First-principles data

Crystal & System & Functional & Remark & Result \\
\hline
a-Si₃N₄ (NH₂ areal density = 4.3 nm⁻², NH areal density = 4.3 nm⁻²) & etch step (*N)SiF3 + HF(g) → *NH + SiF4(g) (HF breaking the last Si-N back bond; once the site has reacted with 2 HF; the site also has a dative bond to *NH2), reacting Si initially bonded to three F (1.61, 1.61, 1.63 Å) and two N (1.73, 2.15 Å), breaking the 1.73 Å bond, cell area 1.16 nm² & r²SCAN+rVV10 & one patch of a glass that a learned potential made; one site of one small amorphous model; the saddle covers only part of the step; the surface is metastable, as it has a lower form & zero-point energy correction to the barrier relative to the adsorbed reactant -0.05 eV; vibrational zero-point correction to the saddle-point energy relative to the infinitely separated reactants 0.02 eV \\
bare TiN(100) facet & reaction MeOH → OMe* + H* (dissociative adsorption), A = 1.16 nm² per surface cell & r²SCAN+rVV10 & its electronic state is in doubt & ZPE correction to the activation barrier, relative to the adsorbed state -0.16 eV; ZPE contribution to the saddle-point energy relative to the separated reactants -0.10 eV; zero-point vibrational energy (ZPVE) correction to the adsorption energy of the reactant before it reacts 0.06 eV; change in zero-point energy from the separated reactants to the product -0.01 eV \\
otherwise clean Si(001)-2×1 with rebonded SB steps & reaction CH3* + H* → CH4(g) (recombinative desorption) at the two atoms of the upper terrace's last dimer (Si-CH3 and Si-H), 4.73 nm² cell & r²SCAN+rVV10 & the steps were kept buckled, though a level form with spins is lower in some methods & ZPE contribution to the activation energy -0.09 eV \\
SiO₂(101) surface (α-cristobalite) bearing 4.9 OH/nm² as single silanols & reaction O-Mn(iPr-amd)* + H2O → O-Mn(OH)* + HiPr-amd (co-reactant's ligand exchange; following O-H* + Mn(iPr-amd)2 → O-Mn(iPr-amd)* + HiPr-amd; the grafted Mn is bonded to one O and one OH of the surface; iPr-amd = N,N'-diisopropylacetamidinato), A = 1.63 nm² per surface cell & r²SCAN+rVV10 & the saddle may be that of another motion & ZPE correction to the activation barrier, relative to the adsorbed state -0.05 eV; ZPE contribution to the saddle-point energy relative to the separated reactants 0.07 eV \\
MgO (100) surface, no adsorbates & ligand transfer O* + BBr3 → O-BBr2* + Br*, which hands Br to a top Mg atom (originally bonded to 5 O), surface area of 1.41 nm² per cell & r²SCAN+rVV10 & the saddle may be that of another motion & ZPE correction to the activation energy from the adsorbed state 0.02 eV; change in zero-point energy from the separated reactants to the transition state 0.04 eV \\
clean Ge(001)-(2×1) apart from the reaction site & reaction SiHCl2* → SiHCl* + Cl* (decomposition of an adsorbed fragment; the group's Cl moves to a surface Ge atom that is bonded to its site, and its Si atom bonds to a surface Ge atom that is bonded to its site) at neighbouring atoms of two dimers in one row (Ge-SiHCl2 and Ge-H), A = 2.56 nm² per surface cell & r²SCAN+rVV10 & the reference surface relaxed to a lower form & ZPE contribution to the activation energy -0.02 eV \\
otherwise clean InP(110) & reaction In(CH3)2* → InCH3* + CH3* (decomposition of an adsorbed fragment; the group's CH3 moves to a surface In atom that is bonded to its site, and its In atom bonds to a surface In atom that is bonded to its site) at two bonded surface atoms (In-CH3 and P-In(CH3)2), 1.47 nm² cell & r²SCAN+rVV10 & the surface rearranged as it relaxed & zero-point vibrational correction to E_a, from the start of the path -0.03 eV; difference in zero-point energy between products and reactants (products minus reactants) 0.01 eV \\
AlN(10-10), with one NH2 on each top Al and one H on each top N & reaction N-H* + SiH2(NEt2)2 → N-SiH2(NEt2)* + HNEt2 (first ligand exchange), 0.93 nm² cell & r²SCAN+rVV10 & crowded by its periodic images & ZPE correction to the activation energy relative to the adsorbed state -0.05 eV; ΔE_ZPE of the TS, referenced to infinitely separated reactants -0.04 eV \\
clean α-Al₂O₃(1-102) surface & etch step CHF3(g) → CHF2 (on 1 Al and 1 O) + F (on 1 Al) (CHF3 breaking its C-F bond), simulation cell of 1.22 nm² & r²SCAN+rVV10 & - & zero-point energy correction to the barrier relative to the adsorbed reactant -0.07 eV; vibrational zero-point correction to the saddle-point energy relative to the infinitely separated reactants -0.04 eV; zero-point vibrational energy (ZPVE) correction to the pre-reaction adsorption energy 0.03 eV; ΔZPE_rxn (separated reactants → product) 0.02 eV \\
bare (110)-oriented GaSb substrate & etch step CH2F2(g) → CH2F (on 1 Sb) + F (on 1 Ga) (CH2F2 breaking its C-F bond), simulation cell of 1.58 nm² & r²SCAN+rVV10 & - & zero-point energy correction to the barrier relative to the adsorbed reactant -0.06 eV; vibrational zero-point correction to the saddle-point energy relative to the infinitely separated reactants -0.04 eV; zero-point vibrational energy (ZPVE) correction to the pre-reaction adsorption energy 0.02 eV; ΔZPE_rxn (separated reactants → product) -0.05 eV \\
MgF₂ (110) surface & ligand transfer F* + Al(C2H5)3 → C2H5* + AlF(C2H5)2, which hands C2H5 to a top Mg atom (originally bonded to 5 F), surface area of 1.58 nm² per cell & r²SCAN+rVV10 & - & ZPE correction to the activation energy from the adsorbed state -0.04 eV; change in zero-point energy from the separated reactants to the transition state -0.02 eV; ΔZPE_ads (before reaction) 0.01 eV; ΔZPE of reaction (separated reactants → separated products) -0.02 eV \\
hydroxylated monoclinic ZrO₂ (-111) with a bridging OH density of 4.5 nm⁻² & reaction O-H* + Si2Cl6 → O-Si(SiCl3)Cl2* + HCl (first ligand exchange; SiCl3 = trichlorosilyl), in-plane supercell area of 1.33 nm² & r²SCAN+rVV10 & the saddle covers only part of the step & ZPE correction to the activation energy relative to the adsorbed state -0.09 eV; ΔE_ZPE of the TS, referenced to infinitely separated reactants -0.06 eV \\
bare wurtzite ZnO(10-10) & ligand transfer O* + PF5 → O-PF4* + F*, which hands F to a top Zn atom (originally bonded to 3 O), 1.34 nm² cell & r²SCAN+rVV10 & - & ZPE correction to the activation energy from the adsorbed state -0.03 eV; change in zero-point energy from the separated reactants to the transition state 0.00 eV; ΔZPE_ads (before reaction) 0.03 eV; ΔE_ZPE for the reaction, from isolated reactants to product 0.00 eV \\
Ta(110) with 0.8 Cl per nm² on its terrace & etch step *Ta + *Cl → TaCl(g) (the Ta is an adatom, and takes Cl from the terrace), 1.23 nm² cell & r²SCAN+rVV10 & - & zero-point-energy contribution to the activation barrier -0.02 eV \\
WO₃(001) (monoclinic phase, bare surface) & etch step ClF3(g) → ClF (on 1 O) + 2 F (each on 1 W) (ClF3 breaking its Cl-F bond), surface area of 1.08 nm² per cell & r²SCAN+rVV10 & the saddle covers only part of the step; the saddle may be that of another motion & ZPE correction to the activation energy from the adsorbed state -0.04 eV; change in zero-point energy from the separated reactants to the transition state 0.00 eV \\
amorphous Ta₂O₅ surface with an OH density of 4.7 nm⁻² & reaction O-H* + O-AlEt2* → (O)2AlEt* + C2H6 (later ligand exchange; following O-H* + AlEt3 → O-AlEt2* + C2H6; the grafted Al is bonded to one O and one OH of the surface), A = 1.27 nm² per surface cell & r²SCAN+rVV10 & one patch of a glass that a learned potential made & ZPE contribution to the activation energy -0.10 eV; change in the reaction energy on including ZPE, with the products fully separated 0.00 eV \\
hydroxylated rutile-SnO₂(110) carrying 4.7 terminal OH nm⁻² and 4.7 bridging OH nm⁻² & reaction O-SnCl3* + H2O → O-SnCl2(OH)* + HCl (co-reactant's ligand exchange; following O-H* + SnCl4 → O-SnCl3* + HCl; the grafted Sn is bonded to one O and one OH of the surface), A = 1.29 nm² per surface cell & r²SCAN+rVV10 & sensitive to the slab's thickness & ZPE correction to the activation barrier, relative to the adsorbed state -0.15 eV; ZPE contribution to the saddle-point energy relative to the separated reactants -0.02 eV; zero-point vibrational energy (ZPVE) correction to the adsorption energy of the reactant before it reacts 0.13 eV; ΔZPE of reaction (separated reactants → separated products) -0.05 eV \\
H-precovered InN(0001) & reaction B(C2H5)3(g) + H* → B(C2H5)2* + C2H6(g) (exchange with a surface group; the molecule's C atom bonds to the surface group's H atom, and the rest of the molecule stays on the surface) at a surface In atom, H-covered to 0.75 monolayer, 1.30 nm² periodic surface cell & r²SCAN+rVV10 & - & ZPE correction to the activation barrier, relative to the adsorbed state 0.03 eV; ZPE contribution to the saddle-point energy relative to the separated reactants 0.05 eV; zero-point vibrational energy (ZPVE) correction to the adsorption energy of the reactant before it reacts 0.02 eV; ΔZPE of reaction (separated reactants → separated products) 0.02 eV \\
clean GaN(10-10) surface & reaction GeH4(g) → GeH3* + H* (dissociative adsorption; GeH3 goes to the N atom and H to the Ga atom) at two top atoms that face each other across a trough (bare Ga and bare N), A = 1.32 nm² per surface cell & r²SCAN+rVV10 & - & ZPE correction to the activation barrier, relative to the adsorbed state -0.02 eV; ZPE contribution to the saddle-point energy relative to the separated reactants 0.01 eV; zero-point vibrational energy (ZPVE) correction to the adsorption energy of the reactant before it reacts 0.03 eV; change in zero-point energy from the separated reactants to the product 0.04 eV \\
clean InAs(111)B-2×2 & reaction Ga(C2H5)3(g) → Ga(C2H5)2* + C2H5* (dissociative adsorption) at two atoms of one trimer (bare As and bare As), 1.92 nm² cell & r²SCAN+rVV10 & - & ZPE correction to the activation barrier, relative to the adsorbed state 0.01 eV; ZPE contribution to the saddle-point energy relative to the separated reactants 0.01 eV; zero-point vibrational energy (ZPVE) correction to the adsorption energy of the reactant before it reacts 0.00 eV \\
clean (111) surface of Pt & reaction NMe2* + H* → HNMe2 (ligand's removal by adsorbed hydrogen; following HNMe2 → NMe2* + H*), A = 1.07 nm² per surface cell & r²SCAN+rVV10 & its electronic state is in doubt & ZPE contribution to the activation energy -0.01 eV; change in the reaction energy on including ZPE, with the products fully separated 0.16 eV \\
hydroxylated (111) surface of bixbyite-type In₂O₃, bearing 3.4 bridging OH groups per square nanometre & reaction O-InMe2* → O-In(CH2)* + CH4 (hydrogen transfer between ligands; following O-H* + InMe3 → O-InMe2* + CH4; the grafted In is bonded to one O and one OH of the surface), A = 1.78 nm² per surface cell & r²SCAN+rVV10 & charge probably enters the slab's conduction band, so it's sensitive to the k-mesh and method & ZPE contribution to the activation energy -0.19 eV; change in the reaction energy on including ZPE, with the products fully separated -0.12 eV \\
amorphous Si₂N₂O surface with 1.7 NH₂/nm², 3.4 OH/nm² and 3.4 NH/nm² & etch step (*NH)(*O)SiF2 + HF(g) + NH3(g) → (*NH)SiF3 + *OH + NH3(g) (HF breaking the Si-O back bond, with NH3 as the proton's relay; once the site has reacted with 1 HF), Si centre, initial d(Si–F) = 1.58, 1.60 Å, d(Si–O) = 1.62 Å, d(Si–N) = 1.68 Å, breaking the bond initially 1.62 Å long, 1.18 nm² cell & r²SCAN+rVV10 & a proton is already shared or passed in the adsorbed state; one patch of a glass that a learned potential made; one site of one small amorphous model; the surface is metastable, as it has a lower form & zero-point energy correction to the barrier relative to the adsorbed reactant 0.10 eV; ZPVE correction to ΔE_coads of the two molecules in the pre-reaction state 0.13 eV \\
clean (110) surface of Nb & reaction N2H4 → NH2* + NH2* (dissociative adsorption), A = 1.23 nm² per surface cell & r²SCAN+rVV10 & - & ZPE correction to the activation barrier, relative to the adsorbed state -0.15 eV; ZPE contribution to the saddle-point energy relative to the separated reactants -0.09 eV; zero-point vibrational energy (ZPVE) correction to the adsorption energy of the reactant before it reacts 0.06 eV; change in zero-point energy from the separated reactants to the product -0.16 eV \\